DFT results

ordered Mg0.75Zn0.25Au in No. 123 / GGA-PBEsol / bulk modulus K: 102 GPa
Ga2MnTa3C2 in No. 156, Mo_{Ta} defect (site 2 of 3), sublattice concentration 1/12 / r2SCAN meta-GGA / lattice constant a: 3.095 Å / length of lattice vector c: 13.14 Å / mean dopant–neighbour distance over the 3 closest atoms: 2.160 Å / volume change per atom: -0.381 %
Zr6N5 in C2/m / HISS / density of electronic states g(E) within roughly 0.4 eV on either side of the Fermi level: 0.309 states/eV per atom
Ba4SbBr5 in C2/m, (110) surface, 4.7 Å film / HSE06 hybrid DFT / ionization potential (IP): 4.2 eV
CdPb3SeTe3 in No. 8, (010)-oriented surface, film 6.6 angstroms in thickness / DFT-LDA / ionization potential (IP): 4.8 eV
ScSb3Se3Te3 in Cm, neutral Se interstitial, 30-atom cell / r2SCAN+rVV10 / computed widest band gap in the vicinity of the Fermi level: 0.353 eV / computed electronic gap between occupied and empty levels: 0.353 eV
Co7Nb5Ta in No. 160 / rVV10 / density of electronic states g(E) within roughly 0.4 eV on either side of the Fermi level: 1.279 states/eV per atom
ordered In0.375Ga0.5Al0.125N in No. 160 / r2SCAN meta-GGA / computed widest band gap in the vicinity of the Fermi level: 0.608 eV / computed electronic gap between occupied and empty levels: 0.608 eV
Al9AgCu2Ti3 in No. 146 / EAM (force field) / volume per atom: 18 Å3/atom
ordered W0.75Mo0.25N in No. 31, neutral v_{N} defect (next to 1 Mo and 5 W), 32-atom supercell / vdW-DF2 / density of electronic states g(E) within roughly 0.4 eV on either side of the Fermi level: 0.470 states/eV per atom
Ba4SrAu in P21/m / r2SCAN meta-GGA / computed bandgap: 0.0 eV
ordered Ba0.5Sr0.5Ca2PSb in No. 107 / GGA-PBEsol / volume per atom: 35 Å3/atom
Ge2N2O in No. 8 / HSE06 hybrid DFT / lattice constant a: 5.789 Å / cell length b: 9.354 Å / length of lattice vector c: 5.132 Å
W2C in P-31m, Mg substituting for W, 1 in 18 / r2SCAN meta-GGA / density of electronic states g(E) within roughly 0.4 eV on either side of the Fermi level: 0.457 states/eV per atom
Pd6LaSi4 in No. 187, Ge_{Si} defect (9-fold site), sublattice concentration 1/12 / r2SCAN meta-GGA / density of electronic states g(E) within roughly 0.4 eV on either side of the Fermi level: 0.421 states/eV per atom
RbNaS in P4/nmm, Pb substituting for Na, 1 in 8 / HSE06 hybrid DFT / computed widest band gap in the vicinity of the Fermi level: 2.270 eV / computed electronic gap between occupied and empty levels: 0.000 eV / total spin moment per cell: 1 Bohr magnetons / largest atomic spin magnetic moment: 0.221 Bohr magnetons